Calculated properties

[r2SCAN] Zr₃₀RuSn₁₈Si₅ [R3̄m, rhombohedral]: enthalpy of formation = -0.75 eV atom⁻¹
[r2SCAN] Ni₃(BO₃)₂ kotoite: enthalpy of formation = -1.81 eV atom⁻¹